r2SCAN on HSE06 geometries gives C on Al's site in alpha-Al2O3 in R-3c (charge +2, spin 1/2, about C1 symmetry, nucleus: Al with 6 O at 1.83 to 1.97 Å, 1.86 Å from the atom with the most spin) (remark: the isotropic part lacks core polarization) an isotropic hyperfine parameter a for ²⁷Al of -23.5 MHz and a ²⁷Al dipolar hyperfine coupling b (A∥ = a_iso + 2b) of 0.88 MHz.